DFT results

| Compound | Symmetry | Functional | Remark | Net magnetic moment [μB/atom] |
|---|---|---|---|---|
| CeYW2N6 | Cm | r²SCAN | the magnetic order is undecided | 0.00 |
| Cs2Li4Te3 | I4/mmm | r²SCAN | - | 0.00 |